DFT results

Crystal  Case  Method  Remark  Thermochemical threshold energy at 0 K [eV]
gas-phase dissociative ionization e⁻ + 2-C4F6 → CF3CCCF2⁺ + F + 2 e⁻  parent molecule: hexafluoro-2-butyne  ωB97M-V//ωB97X-D3(BJ)  -  13.48
the gas-phase dissociative electron attachment e⁻ + Mo(CO)2(CNMe) → Mo(CO)2⁻ + CNMe  CNMe: methyl isocyanide  PBE0-D3(BJ)//ωB97X-D3(BJ)  not checked against measurements  1.36
I⁺ fragment ion production via e⁻ + BFI$_2$ → BFI + I⁺ + 2e⁻ in the gas phase  -  ωB97M-V//ωB97X-D3(BJ)  not checked against measurements  13.70
dissociative attachment process e + RhOF$_2$ → O + RhF$_2$⁻ in the gas phase  -  CCSD(T)//ωB97X-D3(BJ)  not checked against measurements; some of this molecule's thresholds have a large triples correction  0.61